Simulation summary

Task: estimate the optPBE-vdW result for Re3Fe3AlGa in No. 69.
Answer: DOS within ~0.4 eV of E_F 0.964 states/eV per atom, electron spin polarization in an energy window around E_F -13.59 % and largest local spin magnetic moment μ_spin 2.309 μB

Q: What does HSE06 hybrid DFT give for a neutral Fe-on-Ni antisite (site 4 of 5) in Fe3PtNi8 in P2/m (24-atom cell)?
A: The DOS within ~0.4 eV of E_F is 0.208 states/eV per atom, the electron spin polarization in an energy window around E_F is -9.86 %, the M_tot per cell is 36.03 μB and the largest local spin magnetic moment μ_spin is 3.517 μB.

Task: estimate the DFT (PBEsol) result for V5P3N in No. 193.
Answer: DOS within ~0.4 eV of E_F 0.808 states/eV per atom

Task: estimate the DFT (PBEsol) result for Cu2RhSe4 in P2/m.
Answer: DOS within ~0.4 eV of E_F 0.387 states/eV per atom

Task: estimate the HSE06 hybrid DFT result for HfZrTa2Se8 in Cm.
Answer: DOS within ~0.4 eV of E_F 0.319 states/eV per atom

Task: estimate the GAM result for a neutral Mo monovacancy (VMo) (site 2 of 2) in Ta4Mo3 in No. 139 (supercell of 35 atoms).
Answer: DOS within ~0.4 eV of E_F 0.988 states/eV per atom

Q: What does mBEEF give for P at the B position (PB) (site 1 of 3) in YB4 in No. 127 (1/32 substitution)?
A: The DOS within ~0.4 eV of E_F is 0.123 states/eV per atom.

Q: What does r2SCAN meta-GGA give for a neutral Se antisite on the Sn site (SeSn) (next to 2 S, 2 Se and 2 Te) in ordered SnS0.5Se0.5Te in No. 12 (supercell of 36 atoms)?
A: The DOS within ~0.4 eV of E_F is 0.216 states/eV per atom.